First-principles data

cell of 16 MgO formula units in the NaCl structure with 4 Ba substituting for Mg, one quasi-random cell, stress-free, space group P1 | HSE06 on r2SCAN+rVV10 geometries (remark: not checked against measurements; the rock-salt cell is probably only metastable; the rock-salt cell is partly reconstructed) | computed band gap: 4.54 eV
anatase TiO2 co-doped with 1 Zn and 1 W on Ti sites per 8 formula units, lowest arrangement found, stress-free, space group P-42m | HSE06 on r2SCAN+rVV10 geometries (remark: not checked against measurements) | computed band gap: 3.70 eV
tetragonal (P42/nmc) ZrO2, clamped to the polar phase's (011) plane at +1% biaxial strain, in its own lowest orientation | HSE06 on r2SCAN+rVV10 geometries (remark: not checked against measurements) | computed band gap: 5.72 eV
wurtzite AlN with La on 25% of the cation sites, stress-free, one quasi-random Al36La12N48 cell, lowest unconstrained path found for polarization reversal in 48 formula units | HSE06 on r2SCAN+rVV10 geometries | computed band gap (at the transition state): 3.07 eV
NaCl-type GaN with Yb substituting 25% of the cations, stress-free, one quasi-random Ga36Yb12N48 cell | HSE06 on r2SCAN+rVV10 geometries (remark: this method missed its lab check; 4f levels left out) | computed band gap (counting any defect levels): 2.67 eV
bilayer of WSSe (S-W-Se from the bottom) in AbA BaB stacking, sites lettered from the bottom, anions in capitals | HSE06 on r2SCAN+rVV10 geometries (remark: not checked against measurements) | computed band gap: 1.42 eV
Ba2TiO4 member of the Ruddlesden-Popper homologous series, (001) film at -2% biaxial strain, space group I4/mmm | r2SCAN+rVV10 (remark: not checked against measurements) | computed band gap: 2.30 eV
wurtzite GaN with Ca on 33.3% of the cation sites and Nb on 16.7% of the cation sites, stress-free, one quasi-random Ga24Ca16Nb8N48 cell | DFT (PBEsol) (remark: the same calculation in HSE06 missed its lab check) | computed band gap (counting any defect levels): 1.03 eV
SrTiO3 (perovskite, 4 f.u.) with 1 Ga-for-Ti and 1 Ta-for-Ti substitutions, lowest arrangement found, stress-free, space group P4/m | DFT-LDA (remark: not checked against measurements) | computed band gap: 1.94 eV
antipolar orthorhombic (Pbca) HfO2 with Si on 12.5% of the cation sites, with the dopants filling adjacent cation planes in turn, normal to the polar phase's b axis, stress-free, Hf28Si4O64 cell | DFT-LDA (remark: not checked against measurements) | computed band gap (counting any defect levels): 3.57 eV
wurtzite-type AlN with magnesium substituted on 8.33% and silicon on 8.33% of the cation sites, (0001) film at 0% biaxial strain, one quasi-random Al40Mg4Si4N48 cell | r2SCAN+rVV10 (remark: the same calculation in HSE06 missed its lab check) | computed band gap (counting any defect levels): 4.18 eV
HfO2 (polar orthorhombic Pca2₁) doped with Cd on 6.25% of the cation sublattice and charge-balanced by vacancies on 3.12% of O sites, stress-free, one quasi-random Hf30Cd2O62 cell, uniform polarization reversal through the tetragonal structure | HSE06 on r2SCAN+rVV10 geometries (remark: the tetragonal structure is distorted) | computed band gap (at the transition state): 5.11 eV